Computed values

Calculations on BaLaAu (P63mc) with r²SCAN+rVV10 yield a density of 6.45 g/cm³, an energy above competing phases of 185 meV/atom, a cohesive energy of 3.82 eV/atom and a states at Fermi level of 0.89 per eV per atom.
Calculations on PbCdSnF6 (Cmcm) with r²SCAN+rVV10 yield a density of 6.34 g/cm³, an energy above competing phases of 52 meV/atom and a cohesive energy of 3.94 eV/atom.
With r²SCAN+rVV10, we obtain for Cu3Au-type Pt3Sn a density of 18.14 g/cm³, an energy above competing phases of -99 meV/atom, a cohesive energy of 5.87 eV/atom and a states at Fermi level of 0.30 per eV per atom.
Calculations on LaYAl2O6 (Pmc2_1) with r2SCAN yield a density of 5.94 g/cm³, an energy above competing phases of 10 meV/atom and a cohesive energy of 6.85 eV/atom.
With r2SCAN, we obtain for ReMnRh2 (P4/mmm) a density of 13.23 g/cm³, an energy above competing phases of 30 meV/atom, a cohesive energy of 5.70 eV/atom and a states at Fermi level of 0.55 per eV per atom.
Calculations on CsNaTe (P4/nmm) with r²SCAN+rVV10 yield a density of 3.97 g/cm³, an energy above competing phases of -51 meV/atom and a cohesive energy of 2.71 eV/atom.
With vdW-DF3-opt2, we obtain for MgGa2Te4 (R-3m) a density of 5.21 g/cm³ and a states at Fermi level of 0.038 per eV per atom.
With r2SCAN, we obtain for Ca2PrMg4Ge4 (Immm) a density of 4.08 g/cm³, an energy above competing phases of 34 meV/atom and a states at Fermi level of 0.24 per eV per atom.
Calculations on BSe (R3m) with optB88-vdW yield a density of 4.49 g/cm³.
Calculations on CaLaMg2Si2 (P4mm) with r2SCAN yield a density of 3.30 g/cm³, an energy above competing phases of 54 meV/atom, a cohesive energy of 3.63 eV/atom and a states at Fermi level of 0.41 per eV per atom.
Calculations on ScRh3V4O16 (C2/m) with LDA yield a density of 4.81 g/cm³.
Calculations on Ir2InP2 (I4/mmm) with r²SCAN+rVV10 yield a density of 9.55 g/cm³, a cohesive energy of 5.31 eV/atom and a states at Fermi level of 0.18 per eV per atom.